Ag3Nb [P4/nmm], uniaxial strain ∥ [001]: -1.5%, transverse dimensions constant / HSE06 hybrid DFT / calculated band gap 0.00 eV
Mg3ZnGe2Si2O12 [P1] / r2SCAN meta-GGA / lattice parameter a 5.077 angstrom / b lattice parameter 6.517 angstrom / unit-cell parameter c 6.538 angstrom / ρ_calc 4.181 g/cm3 / average distance from each atom to its closest neighbor 1.747 angstrom
YGaSiGe [P4/mmm] / DFT (PBEsol) / average DOS within approximately ±0.2 eV of the Fermi level 0.396 states/eV per atom
Ta2Cu3 [I4/mmm] / revTPSS / calculated band gap 0.00 eV